Calculated properties

BaH2 [Pnma]
functional: the study of doping limits (r²SCAN, against HSE06's band edges)
n-type doping limit below the conduction-band bottom: -0.26 eV
p-type doping limit above the valence-band top: 2.23 eV

MgO5Sn2 [Cmcm]
functional: the study of doping limits (r²SCAN, against HSE06's band edges)
n-type doping limit below the conduction-band bottom: -0.589 eV
p-type doping limit above the valence-band top: 1.73 eV

O6PtSr2Ti [I4/m], Cu_i center
functional: r²SCAN, against HSE06's band edges
defect's donor level, below the conduction-band bottom: 0.16 eV
defect's acceptor level, above the valence-band top: 2.42 eV
defect's deepest level, from the nearer band edge: 0.96 eV

tetragonal rutile O2Sn
functional: HSE06
calculated least direct gap: 2.84 eV
observed: band gap = 3.5 eV (rutile)

La4TaN5 [I4]
functional: r2SCAN
bulk modulus: 123 GPa

MoS8Ta3 [Cm]
functional: r²SCAN+rVV10
formation energy: -1.15 eV/atom

Dy4Se7 [P-4m2]
functional: r2SCAN
remark: 4f moments left out
magnetic moment: 0.00 μB/atom

BaCu2SnS4 [P3121], (10-12) surface
functional: r²SCAN+rVV10
surface energy: 0.69 J/m2

Ga2NiSm(0 1 0) slab [Cmmm]
functional: RPBE
adsorption energy of S by RPBE: -2.14 eV

B3NbNi [Cmcm]
functional: r2SCAN
bulk modulus: 282 GPa

orthorhombic CaNbO3(1 2 1) slab
functional: PBEsol
surface energy: 1.40 J/m2

In2Mg3Se6 [Cc]
functional: r2SCAN
density: 4.17 g/cm³
energy above competing phases: 31 meV/atom
cohesive energy: 3.38 eV/atom